{"formula": "4H-BaSrMn2O6", "xc": "HSEsol", "remark": "not the ground state", "calculated band gap [eV]": 2.4}
{"formula": "trigonal Mn3Co6Ga2Sn", "sg": "P-3m1, no. 164", "xc": "PBE", "remark": "doubtful", "calculated band gap [eV]": 0.0}
{"formula": "hexagonal Lu3CuS3Te2", "sg": "P-62m, no. 189", "xc": "B3LYP", "calculated band gap [eV]": 2.7}
{"formula": "rhombohedral CsTlPb2F6", "sg": "R3, no. 146", "case": "(0001) plane strained biaxially by +1%", "xc": "PBE0@PBE", "calculated band gap [eV]": 5.3}
{"formula": "trigonal W4S7Se", "sg": "P3m1, no. 156", "case": "(0001) plane strained biaxially by +0.5%", "xc": "GFN1-xTB (tight binding)", "calculated band gap [eV]": 1.1}
{"formula": "monoclinic MgCu7O8", "sg": "Pm, no. 6", "xc": "PBEsol", "calculated band gap [eV]": 0.0}
{"formula": "tetragonal BeZnSnGeP4", "sg": "I-4, no. 82", "case": "shear strain of +0.75% between the [001] and [110] directions", "xc": "HSE06@PBE", "calculated band gap [eV]": 1.8}
{"formula": "Mg2Zn5O7", "sg": "R3m", "case": "at 4 GPa", "xc": "AM05", "calculated band gap [eV]": 1.1}
{"formula": "CdPbSTe", "sg": "R3m", "xc": "HSE06", "calculated band gap [eV]": 0.8}
{"formula": "InGaSc2N4", "sg": "P-42m", "case": "on the lattice of InGaAl2N4", "xc": "HSEsol", "calculated band gap [eV]": 3.2}
{"formula": "cubic LiBiHfTiO6", "sg": "F-43m, no. 216", "xc": "HSEsol", "calculated band gap [eV]": 2.4}
{"formula": "SnSi5C3Ge3", "sg": "P3m1", "case": "+1% uniaxial strain along [0001], other dimensions held", "xc": "PBE", "calculated band gap [eV]": 0.0}
{"formula": "orthorhombic ZnSnO2", "sg": "Pmm2, no. 25", "xc": "PBE0@PBE", "calculated band gap [eV]": 2.7}
{"formula": "monoclinic NaScMn4As4", "sg": "C2/m, no. 12", "case": "(010) plane strained biaxially by +2%", "xc": "PBE", "calculated band gap [eV]": 0.0}
{"formula": "trigonal K2PtC2", "sg": "P-3m1, no. 164", "case": "under biaxial strain of +2% in the (0001) plane, other dimensions fixed", "xc": "GLLB-SC", "calculated band gap [eV]": 2.4}
{"formula": "tetragonal NaAlH4", "xc": "HSE06", "calculated band gap [eV]": 5.8}